Simulation summary

At the scalar-relativistic r2SCAN level, a two-atom system of uncharged Cl and Ru in free space (lowest electronic state found, spin-unrestricted) shows an expectation value of S² at a separation of 0.6 Å of 0.76, an expectation value of S² at a separation of 0.7 Å of 0.76, an expectation value of S² at a separation of 0.8 Å of 0.75, an expectation value of S² at a separation of 0.9 Å of 0.76, an expectation value of S² at a separation of 1 Å of 3.76 and an expectation value of S² at a separation of 1.1 Å of 3.76. According to r2SCAN+rVV10, wurtzite GaN with 33.3% Lu on the cation sublattice ((0001) film at +1% biaxial strain, one quasi-random Ga32Lu16N48 cell, single domain) (remark: not checked against measurements) has a stiffness matrix element C11 of 253 GPa, a stiffness matrix element C12 of 128 GPa, a stiffness matrix element C13 of 118 GPa, a stiffness matrix element C33 of 210 GPa and a stiffness matrix element C44 of 76 GPa. At the LC-ωPBE level, an As dangling-bond centre with one As, one Ga and one In neighbour near the interface of Al₂O₃ and As-terminated In₀.₅Ga₀.₅As(001) (1.4 Å into the In0.5Ga0.5As from interface 2, the lower As-terminated (001) face of In0.5Ga0.5As against Al2O3, total charge 0, reaction: among the atoms of As• + H2O, a step that breaks O-H and forms As-H) (remark: one path at one site in one model; a more direct path may be much lower; the reactants have a lower arrangement; not checked against measurements) shows an activation energy of the forward reaction of 0.25 eV. According to ωB97M(2)//PBE0-D3(BJ), the gas-phase reaction TiI(OMe)3 → TiI(OMe)2 + OMe (remark: not checked against measurements) has a BDE_298 of 396.9 kJ mol⁻¹.